Within LDA, Zr₆CN₅(100) in No. 12 (thickness t = 14.5 Å) is found to have a surface energy per unit area of 2.93 J/m².